DFT results

adsorbed CHNH2 species on the N-terminated (10-11) facet of ε-phase TaN / rev-vdW-DF2 / shortest bond from adsorbate C to surface Ta 2.23 Å / shortest bond from adsorbate N to surface Ta 2.19 Å / C-H bond length within the adsorbate 1.10 Å / C-N bond length within the adsorbate 1.48 Å / N-H bond length within the adsorbate 1.02 Å